ωB97X-D3(BJ) predicts that gaseous HfF(OH)3⁺ (doublet, cation of: fluorotrihydroxohafnium) has a largest O-Hf-O angle of 118 degrees.